DFT results

the reaction Ru(tmm)(CO)3* + O* → Ru(CO)3* + CH2C(CH2)CH2O* on Ru(10-15) (tmm: trimethylenemethane) was studied in rev-vdW-DF2 (remark: this method missed its lab check; the saddle is only one stage's, and another may be higher; a much lower path may exist; DFT didn't follow the whole path), where its activation energy relative to the separately adsorbed reactants equals 2.89 eV.
the reaction WO2Cl2* + B* → WO2Cl* + BCl* on W(110) was studied in optB88-vdW//rev-vdW-DF2 (remark: the same calculation in rev-vdW-DF2 missed its lab check; a pose with a barely broken bond is lower), where its activation energy relative to the separately adsorbed reactants equals 0.49 eV.
Within RPBE//rev-vdW-DF2, the reaction AlI* + H* → Al* + HI* on Al/Ni-terminated NiAl(110) (remark: only an estimate, as no saddle converged) is found to have an activation energy relative to the separately adsorbed reactants of 2.25 eV.
Within rev-vdW-DF2, the surface reaction Ti(CH3)Cl3* + SiI3* ⟶ Ti(CH3)Cl2* + SiClI3* on the Si-terminated C54-TiSi2(111) slab (remark: this method missed its lab check; close to its periodic image, so may depend on the cell's size; further bonds break past the saddle) is found to have an activation energy relative to the separately adsorbed reactants of 1.27 eV.
Within optB88-vdW//rev-vdW-DF2, the surface reaction TaCl5(ads) + SiI3(ads) → TaCl4(ads) + SiClI3(ads) on Si-terminated TaSi2(10-12) (remark: the same calculation in rev-vdW-DF2 missed its lab check; further bonds break past the saddle; the top lies below the separated reactants or products) is found to have an activation energy relative to the separately adsorbed reactants of 0.84 eV.
Within rev-vdW-DF2, the reaction cyclo[CCH(O)CH2CH2CCHCH2CH]* + O* → cyclo[CCH(O)CH2CH2CCHCHCH]* + OH* on Rh(211) (remark: this method missed its lab check) is found to have an activation energy relative to the separately adsorbed reactants of 1.42 eV.
the surface reaction BH3(ads) + I(ads) → BH2(ads) + HI(ads) on Mo(321) was studied in optB88-vdW//rev-vdW-DF2 (remark: the same calculation in rev-vdW-DF2 missed its lab check), where its activation energy relative to the separately adsorbed reactants equals 2.60 eV.
the reaction Sc(Me-amd)Cp2* + H* → ScCp2* + HMe-amd* on Al/Sc-terminated Al3Sc(111) (HMe-amd: N,N'-dimethylacetamidine, Me-amd: N,N'-dimethylacetamidinate) was studied in r2SCAN+rVV10//rev-vdW-DF2 (remark: the same calculation in rev-vdW-DF2 missed its lab check; only an estimate, as no saddle converged), where its activation energy relative to the separately adsorbed reactants equals 2.68 eV.
Within rev-vdW-DF2, the elementary step HCl* + O* → OH* + Cl* on tetragonal WSi2(112) with Si termination (remark: this method missed its lab check; the surface itself rearranges; a lower minimum lies just before the saddle; the top lies below the separated reactants or products) is found to have an activation energy relative to the separately adsorbed reactants of -0.06 eV.
Within r2SCAN+rVV10//rev-vdW-DF2, the surface reaction N2H4(ads) + F(ads) → NH2NH(ads) + HF(ads) on Ir(111) (remark: the same calculation in rev-vdW-DF2 missed its lab check; a lower minimum lies just before the saddle) is found to have an activation energy relative to the separately adsorbed reactants of 0.09 eV.
Within RPBE//rev-vdW-DF2, the IrSi(011) surface step from Si2H6* + F* to SiH3SiH2* + HF* (terminating layer Si, crystal axes b < a < c) (remark: the path may rise further; only an estimate, as no saddle converged) is found to have an activation energy relative to the separately adsorbed reactants of 0.39 eV.
the reaction Pt(CH3)3(Cp)* + H* → Pt(CH3)2(Cp)* + CH4* on Si-terminated PtSi(011) (axes b < a < c) was studied in RPBE//rev-vdW-DF2, where its activation energy relative to the separately adsorbed reactants equals 1.09 eV.